DFT results

## Nb4Li3NaO12 in C2, no. 5
PBEsol results
remark: doubtful: the cell and its end members may not have kept one structure
energy of mixing from LiNbO3 and NaNbO3 in the C2/c structure: -10.98 meV/atom